Calculated properties

Crystal & Space group & Functional & Result \\
\hline
LaPd2In2 & P21/m & r2SCAN meta-GGA & stiffness coefficient c$_{44}$ 17.6 GPa; stiffness coefficient c$_{55}$ 17.1 GPa; stiffness coefficient c$_{66}$ 10.2 GPa; stiffness coefficient c$_{15}$ 9.3 GPa; stiffness coefficient c$_{25}$ 0.5 GPa; stiffness coefficient c$_{35}$ -4.0 GPa \\
Nb$_{14}$SbW & Cmmm, no. 65 & r2SCAN meta-GGA & formation energy per atom -0.05 eV atom⁻¹ \\